r²SCAN molecular dynamics run on reconstructed amorphous Si3N4 with NH2 and NH, plus 3.4 HCl per nm², recoil ejection of SiCl(NH2) from the surface, kick along the outward normal to the group SiCl(NH2) as a whole, which has 2 Si-N bonds to the surface and whose Si lies 1.89 Å below the highest atom, 1.16 nm² cell at 0 K (remark: not checked against measurements; a learned potential made the glass) finished: estimated asymptotic outward kinetic energy of SiCl(NH2) for an initial recoil energy of 17.62 eV = 3.00 eV, estimated asymptotic outward kinetic energy of SiCl(NH2) for an initial recoil energy of 18.24 eV = 4.44 eV